Crystal & System & Theory & Remark & Adsorption energy (negative if bound) [eV] \\
\hline
GaMe3 adsorbed on α-quartz SiO2(0001) with 9.7 geminal silanols per nm² & molecular adsorption, coverage 0.70 nm⁻² & CCSD(T)-corrected RPA+rSE//r2SCAN+rVV10 & not checked against measurements & -0.59 \\